Computed values

triclinic Tl$_6$SeI$_5$ (P1) (pair in the middle configuration) was studied in r2SCAN+rVV10, where its shortest Se···Se pair distance d$_{min}$ equals 4.311 angstrom.